Simulation summary

The (110) surface of La3ZnIn2 (P4/mmm) (10.6 Å film) was studied in vdW-DF3-opt1, where its work function equals 3.14 eV.